Computed values

DFT (r2SCAN) predicts that SrYGa₂ (P4/mmm) has a maximum ρλ over the transport axes of 30.2 ×10⁻¹⁶ Ω m². DFT (r2SCAN) gives MnFeCo₁₄ (Cmmm) a computed Eg of 0.0 eV. DFT (r2SCAN) gives Y6As2P3Te (C2/m) a visible light transmission (VLT) through a 10 nm film of 42 %, a spectral width of the hyperbolic regime of 0.00 eV and an average interband ε₂ between 800 and 2500 nm of 0.73. DFT (r2SCAN) gives Sc₆Zn₂Al (Immm) a plasma energy of 1.58 eV, a root-mean-square Fermi velocity of 1.47 ×10⁵ m/s, a resistivity–mean free path product (ρλ) of 33.1 ×10⁻¹⁶ Ω m², a minimum plasma energy ħω_p of 1.36 eV, a largest intraband plasma frequency of 1.74 eV and a product of bulk resistivity and mean free path (ρ0λ) along the optimal axis of 27.9 ×10⁻¹⁶ Ω m². DFT (r2SCAN) gives ErRu₂Si₂ (I4/mmm) a B0 of 167 GPa. r²SCAN+U gives CuFeP₂O₇ (P1) a largest sphere-integrated spin magnetisation of 3.58 μB. DFT (r2SCAN) predicts that SrLaAuIn (F4̄3m) has a number of electrons in occupied 5s states per In atom of 1.4, a mean energy of the filled indium 5s states measured from the Fermi level of -5.24 eV, a number of electrons in occupied 5p states per In atom of 2.6 and a mean energy of the filled indium 5p states measured from the Fermi level of -1.09 eV. r²SCAN+rVV10 shifted to the HSE06 gap predicts that LuSCl (Pmmn) has a refractive index n (λ → ∞) of 2.11, an ε∞ of 4.46, an index of refraction at 589 nm of 2.18, a long-wavelength refractive-index anisotropy of 0.170, a birefringence at a wavelength of 589 nm of 0.211 and an Abbe coefficient of 21. DFT (r2SCAN) gives K₂OsCdH₆ (P3̄m1) a me* of 0.92 m0. r²SCAN+rVV10 shifted to the HSE06 gap predicts that AgCuGa2Te2Se2 (C2) has a refractive index n (λ → ∞) of 3.00, an ε∞ of 8.98, an index of refraction at 589 nm of 3.48, a long-wavelength refractive-index anisotropy of 0.046, a birefringence at a wavelength of 589 nm of 0.085 and an energy at which direct absorption first reaches 1 per micrometre of 1.25 eV. DFT (r2SCAN) predicts that NaHg (Cmcm) has a density of states at the Fermi energy of 0.35 per eV per atom. DFT (r2SCAN) gives Y₂Zn₂Si₃ (Cmcm) a main component Vzz of the EFG tensor at Zn of 2.36 ×10²¹ V/m², an asymmetry parameter of the electric field gradient at Zn of 0.38, a Zn quadrupolar coupling magnitude of 6.96 MHz and a Zn NQR frequency ν_NQR (highest line) of 2.03 MHz. r²SCAN+rVV10 gives CsCeThTe₆ (Amm2) a shortest Te–Te bond length of 2.93 Å, a shortest Th–Te bond length of 3.16 Å, a shortest Ce–Te bond length of 3.18 Å and a shortest Cs–Te bond length of 3.89 Å. DFT (r2SCAN) predicts that Er₂Ni₁₂P₇ (P6̄) (remark: metallic, and in good metals electrons carry most of the heat) has a K/μ of 2.41, a longitudinal sound velocity of 5.98 km/s, a speed of sound (transverse waves) of 3.09 km/s, a mean acoustic wave velocity of 3.46 km/s, a Debye characteristic temperature of 449 K and a minimum lattice thermal conductivity κ_min of 1.3 W m-1 K-1. DFT (r2SCAN) gives SrPd3S4 (Pm-3n) a strontium 4d density of states at the Fermi energy per eV per strontium atom of 0.009, a palladium 4d density of states at the Fermi energy per eV per palladium atom of 0.061 and a sulfur 3p density of states at the Fermi energy per eV per sulfur atom of 0.060. r²SCAN shifted to the HSE06 gap predicts that Y₃NbO₇ (P1̄) has an energy at which direct absorption first reaches 1 per micrometre of 4.78 eV, a computed optical absorption onset relative to Eg of 0.32 eV, an energy at which direct absorption first reaches 10 per micrometre of 5.10 eV, a direct absorption coefficient at 589 nm of 0.00 per μm and a photovoltaic efficiency limit of a 0.5 μm film from direct optical transitions of 0.0 %. DFT (r2SCAN) predicts that BaPt₄In₄ (P4₂/nmc) has an absorptive part of the interband relative permittivity at 3 eV of 8.6 and an absorptive part of the interband relative permittivity at 5 eV of 5.3. r²SCAN shifted to the HSE06 gap predicts that CuCrSnSe₄ (Imma) has a refractive index n (λ → ∞) of 3.48, an ε∞ of 12.1, an index of refraction at 589 nm of 3.91, a long-wavelength refractive-index anisotropy of 0.194, a birefringence at a wavelength of 589 nm of 0.065 and an energy at which direct absorption first reaches 1 per micrometre of 0.68 eV. DFT (r2SCAN) gives YAsSe (P4/nmm) a mean energy of the filled selenium 4p states measured from the Fermi level of -2.45 eV. DFT (r2SCAN) gives BaSrGeO₄ (P2₁2₁2₁) an average Bader charge of Ba of 1.59 e, an average Bader charge of Sr of 1.64 e, an average Bader charge of Ge of 2.35 e and an average Bader charge of O of -1.40 e. DFT (r2SCAN) predicts that Ba₃Ag₂In₄ (C2/m) has an average Bader charge of Ba of 1.19 e, an average Bader charge of Ag of -0.73 e and an average Bader charge of In of -0.53 e. DFT (r2SCAN) gives Sr6Cr9O2S22 (R-3) an average Bader charge of Sr of 1.60 e, an average Bader charge of Cr of 1.43 e, an average Bader charge of O of -1.14 e and an average Bader charge of S of -0.92 e. DFT (r2SCAN) predicts that NbW2Mo5 (I4/mmm) has a volume per atom of 16 Å^3/atom. DFT (r2SCAN) gives MgRuGa (I4mm) a lightness (L*) of 73, a color coordinate a* of -5, a CIELAB b* (+ yellow, − blue) of -3 and a CIELAB chroma C* of 6.